Simulation summary

1. zinc gallate spinel: G0W0 with the Bethe-Salpeter equation (from r2SCAN) lowest direct exciton energy (G0W0+BSE) 4.98 eV, computed exciton binding energy included in the optical gap 0.23 eV
2. ZrSiO4 [I41/amd]: G0W0 with the Bethe-Salpeter equation (from r2SCAN) lowest direct exciton energy (G0W0+BSE) 6.52 eV, computed exciton binding energy included in the optical gap 1.07 eV
3. ZrGe<sub>2</sub>O<sub>6</sub> [P-31m]: G0W0 with the Bethe-Salpeter equation (from r2SCAN) lowest direct exciton energy (G0W0+BSE) 5.36 eV, computed exciton binding energy included in the optical gap 0.73 eV
4. strontium bismuth oxide SrBi<sub>2</sub>O<sub>4</sub> [C2/m]: G0W0 with the Bethe-Salpeter equation (from r2SCAN) lowest direct exciton energy (G0W0+BSE) 3.94 eV, computed exciton binding energy included in the optical gap 0.38 eV
5. anti-K2NiF4-type Ca<sub>4</sub>Bi<sub>2</sub>O: G0W0 with the Wannier-Mott model (from r2SCAN) (remark: with the binding by the Wannier-Mott model) lowest direct exciton energy (G0W0+BSE) 2.19 eV
6. Hf<sub>2</sub>N<sub>2</sub>S [P-3m1]: G0W0 with the Wannier-Mott model (from r2SCAN) (remark: with the binding by the Wannier-Mott model) lowest direct exciton energy (G0W0+BSE) 2.97 eV
7. Ba2(CN2)I2 [C2/m]: G0W0 with the Bethe-Salpeter equation (from r2SCAN) lowest direct exciton energy (G0W0+BSE) 4.77 eV, computed exciton binding energy included in the optical gap 1.10 eV
8. GeAsSe [Pnna]: G0W0 with the Wannier-Mott model (from r2SCAN) (remark: with the binding by the Wannier-Mott model) lowest direct exciton energy (G0W0+BSE) 2.59 eV
9. tristrontium aluminate (Sr<sub>3</sub>Al<sub>2</sub>O<sub>6</sub>) [I4/mmm]: G0W0 with the Bethe-Salpeter equation (from r2SCAN) lowest direct exciton energy (G0W0+BSE) 3.92 eV, computed exciton binding energy included in the optical gap 0.81 eV
10. sodium hafnium sulfide Na<sub>2</sub>HfS<sub>3</sub> [C2/m]: G0W0 with the Bethe-Salpeter equation (from r2SCAN) lowest direct exciton energy (G0W0+BSE) 3.40 eV, computed exciton binding energy included in the optical gap 0.31 eV
11. ilmenite-type magnesium metastannate [R-3]: G0W0 with the Bethe-Salpeter equation (from r2SCAN) lowest direct exciton energy (G0W0+BSE) 5.20 eV, computed exciton binding energy included in the optical gap 0.34 eV
12. Zn(SH)Br [P63mc]: G0W0 with the Bethe-Salpeter equation (from r2SCAN) lowest direct exciton energy (G0W0+BSE) 4.62 eV, computed exciton binding energy included in the optical gap 0.38 eV
13. alpha-hafnium oxide phosphate: G0W0 with the Bethe-Salpeter equation (from r2SCAN) lowest direct exciton energy (G0W0+BSE) 6.90 eV, computed exciton binding energy included in the optical gap 1.34 eV
14. indium niobate (InNbO<sub>4</sub>) [P2/c]: G0W0 with the Bethe-Salpeter equation (from r2SCAN) lowest direct exciton energy (G0W0+BSE) 4.55 eV, computed exciton binding energy included in the optical gap 0.63 eV
15. Ruddlesden-Popper barium orthostannate: G0W0 with the Bethe-Salpeter equation (from r2SCAN) lowest direct exciton energy (G0W0+BSE) 4.80 eV, computed exciton binding energy included in the optical gap 0.38 eV
16. barium magnesium oxide Ba<sub>2</sub>MgO<sub>3</sub> [Immm]: G0W0 with the Bethe-Salpeter equation (from r2SCAN) lowest direct exciton energy (G0W0+BSE) 3.02 eV, computed exciton binding energy included in the optical gap 0.40 eV
17. FeSi-type ruthenium monosilicide [P2<sub>1</sub>3]: G0W0 with the Wannier-Mott model (from r2SCAN) lowest direct exciton energy (G0W0+BSE) 0.55 eV
18. thulium titanium oxide Tm<sub>2</sub>TiO<sub>5</sub> [Pnma]: G0W0 with the Bethe-Salpeter equation (from r2SCAN) (remark: 4f levels left out) lowest direct exciton energy (G0W0+BSE) 4.95 eV, computed exciton binding energy included in the optical gap 1.02 eV
19. yttrium aluminum oxide Y<sub>3</sub>AlO<sub>6</sub> [Cmc2<sub>1</sub>]: G0W0 with the Bethe-Salpeter equation (from r2SCAN) lowest direct exciton energy (G0W0+BSE) 6.26 eV, computed exciton binding energy included in the optical gap 0.65 eV
20. CaHg(CO<sub>3</sub>)<sub>2</sub> [R-3]: G0W0 with the Bethe-Salpeter equation (from r2SCAN) lowest direct exciton energy (G0W0+BSE) 4.18 eV, computed exciton binding energy included in the optical gap 1.26 eV
21. Li4ZrO4 [Cmcm]: G0W0 with the Bethe-Salpeter equation (from r2SCAN) lowest direct exciton energy (G0W0+BSE) 6.16 eV, computed exciton binding energy included in the optical gap 1.22 eV
22. magnesium zinc oxide Mg<sub>4</sub>ZnO<sub>5</sub> [C2/m]: G0W0 with the Bethe-Salpeter equation (from r2SCAN) lowest direct exciton energy (G0W0+BSE) 6.43 eV, computed exciton binding energy included in the optical gap 0.65 eV
23. BaBe(PO<sub>4</sub>)F [Cc]: G0W0 with the Bethe-Salpeter equation (from r2SCAN) lowest direct exciton energy (G0W0+BSE) 8.78 eV, computed exciton binding energy included in the optical gap 1.14 eV
24. lutetium tantalate (LuTaO<sub>4</sub>) [P2/c]: G0W0 with the Bethe-Salpeter equation (from r2SCAN) lowest direct exciton energy (G0W0+BSE) 5.65 eV, computed exciton binding energy included in the optical gap 1.11 eV